Calculated properties

P on B's site at the As core of the 30° Shockley partial in BAs (F-43m) (Burgers vector 1/6⟨112⟩, line along ⟨110⟩, glide plane (111), core structure: glide set, with its core atoms paired along the line, one defect per 13.5 Å of line) was studied in r2SCAN, where its distance from P to its nearest atom (in the bulk, charge +2) equals 2.29 Å and its Löwdin charge of P (in the bulk, charge +2) equals 0.20 e.